Computed values

1. interstitially incorporated N2 molecule in amorphous indium-zinc oxide (In:Zn molar ratio of 1:2), for EF at the CB minimum and a reservoir of N2 gas, at the edge of a void where it settles at charge 0 as undissociated N2, one N having zero metal coordination and its partner attached to Zn at 2.39 Å: HSE06 (relaxed in HSE06) (remark: a learned potential made the glass; not checked against measurements; without dispersion; one site in one model; includes a lasting rearrangement of the glass) formation energy in charge state 0 1.73 eV